Computed values

According to r²SCAN, SrAgAs [P63/mmc] has a D_calc of 6.02 g/cm3, an energy relative to competing phases of -64 meV atom⁻¹ and an E_coh of 3.43 eV atom⁻¹. According to r²SCAN, LiH3As2O7 [C2/m] has a D_calc of 3.38 g/cm3, an energy relative to competing phases of -13 meV atom⁻¹ and an E_coh of 4.00 eV atom⁻¹. According to r²SCAN, pyrochlore Dy2Mo2O7 has a D_calc of 7.75 g/cm3, an energy relative to competing phases of 55 meV atom⁻¹ and a density of states at the Fermi level of 0.23 per eV per atom. At the r²SCAN level, ScNbO4 [I41/a] shows a D_calc of 5.11 g/cm3, an energy relative to competing phases of 30 meV atom⁻¹ and an E_coh of 6.97 eV atom⁻¹. At the r²SCAN level, LiCuO [I4/mmm] shows a D_calc of 4.25 g/cm3, an energy relative to competing phases of -8 meV atom⁻¹ and an E_coh of 4.06 eV atom⁻¹. According to r²SCAN, Ra3RuO6 [C2/m] has a D_calc of 8.16 g/cm3, an energy relative to competing phases of 62 meV atom⁻¹ and an E_coh of 4.90 eV atom⁻¹. At the r²SCAN level, HfTi5C5 [C2/m] shows a D_calc of 6.24 g/cm3, an energy relative to competing phases of 75 meV atom⁻¹, an E_coh of 7.09 eV atom⁻¹ and a density of states at the Fermi level of 0.34 per eV per atom. At the r²SCAN level, Sc3IrC4 [C2/m] shows a D_calc of 6.71 g/cm3, an energy relative to competing phases of -23 meV atom⁻¹, an E_coh of 6.83 eV atom⁻¹ and a density of states at the Fermi level of 0.17 per eV per atom. At the r²SCAN level, Sc2Ni2Pb [Cmmm] shows a D_calc of 7.68 g/cm3, an energy relative to competing phases of 10 meV atom⁻¹, an E_coh of 4.53 eV atom⁻¹ and a density of states at the Fermi level of 0.62 per eV per atom. According to r²SCAN, Cs3SbH2 [Pnma] has a D_calc of 3.82 g/cm3, an energy relative to competing phases of 8 meV atom⁻¹ and an E_coh of 1.96 eV atom⁻¹. According to r²SCAN, ordered W0.75Mo0.25 [Fm-3m] has a D_calc of 16.99 g/cm3, an energy relative to competing phases of 2 meV atom⁻¹, an E_coh of 7.39 eV atom⁻¹ and a density of states at the Fermi level of 0.45 per eV per atom. At the r²SCAN level, MgMnTe2 [P-4m2] shows a D_calc of 4.26 g/cm3, an energy relative to competing phases of 14 meV atom⁻¹ and an E_coh of 3.19 eV atom⁻¹. According to r²SCAN, LaOsSi2 [P2_1/m] has a D_calc of 8.29 g/cm3, an energy relative to competing phases of -34 meV atom⁻¹, an E_coh of 6.14 eV atom⁻¹ and a density of states at the Fermi level of 0.37 per eV per atom. At the r²SCAN level, La2NiGa10 [I4/mmm] shows a D_calc of 6.98 g/cm3, an energy relative to competing phases of -10 meV atom⁻¹, an E_coh of 3.69 eV atom⁻¹ and a density of states at the Fermi level of 0.23 per eV per atom. According to r²SCAN, Sc5Co [Cmcm] has a D_calc of 3.54 g/cm3, an energy relative to competing phases of 46 meV atom⁻¹, an E_coh of 4.20 eV atom⁻¹ and a density of states at the Fermi level of 0.78 per eV per atom. At the r²SCAN level, Mn3InC [Pm-3m] shows a D_calc of 7.10 g/cm3, an energy relative to competing phases of -43 meV atom⁻¹, an E_coh of 4.05 eV atom⁻¹ and a density of states at the Fermi level of 0.47 per eV per atom.